First-principles data

crystal  symmetry  system  method  result
VTa2Nb2  No. 2  -  optPBE-vdW  average DOS within approximately ±0.4 eV of the Fermi level 1.477 states/eV per atom
ordered TiS1.25Te0.75  No. 156  +2.4% uniaxial deformation along [11-20], cell otherwise fixed  rVV10  average DOS within approximately ±0.4 eV of the Fermi level 0.592 states/eV per atom; energy difference ΔE with respect to the unstrained lattice 3.641 meV/atom; applied uniaxial stress (σ > 0 for tension) 2.183 GPa
D019 WIr3  No. 194  -  LDA  average DOS within approximately ±0.4 eV of the Fermi level 0.565 states/eV per atom
ZrV5  No. 10  -  LDA  average DOS within approximately ±0.4 eV of the Fermi level 1.666 states/eV per atom
Fe2Al  No. 164  -  PBEsol  average DOS within approximately ±0.4 eV of the Fermi level 0.616 states/eV per atom; spin polarisation in the vicinity of the Fermi level -8.84 %; maximum site-projected spin moment 2.139 μ_B
La2YFe3Si6  No. 12  -  r²SCAN+rVV10  average DOS within approximately ±0.4 eV of the Fermi level 0.699 states/eV per atom; energy relative to the composition-weighted average of LaFeSi2 and YFeSi2 in their R-3m forms 14.39 meV/atom
Ge3ScGaTe6  No. 160  -  r²SCAN+SOC  average DOS within approximately ±0.4 eV of the Fermi level 0.305 states/eV per atom
YTiB4  No. 51  2:2 superlattice  MS2  average DOS within approximately ±0.4 eV of the Fermi level 0.249 states/eV per atom